Computed values

Calculations on ordered Ba$_{0.5}$Sr$_{0.5}$Zr$_{0.5}$Ti$_{0.5}$O$_3$ (Pmmm) with DFT-LDA (remark: doubtful: the cell and its end members may not have kept one structure) yield an energy of mixing from Ba2ZrTiO6 and Sr2ZrTiO6 in the P4/mmm structure of 2.559 meV/atom.